Calculated properties

## ferroelectric orthorhombic HfO$_{2}$, point defect V$_\text{O}$, O site with 4 Hf ligands, mean bond length 2.18 Å, net spin moment 1 μB when the charge is -1 and 0 μB when it is -2
DD-r2SCAN results
remark: such values missed their lab check
relaxation energy (charge -1, from the geometry of charge -2): 0.82 eV
Huang Rhys factor (charge -1, from the geometry of charge -2): 24
effective phonon energy (charge -1, along the -1/-2 configuration coordinate): 26 meV
relaxation energy (charge -2, from the geometry of charge -1): 0.75 eV
Huang Rhys factor (charge -2, from the geometry of charge -1): 21
effective phonon energy (charge -2, along the -1/-2 configuration coordinate): 26 meV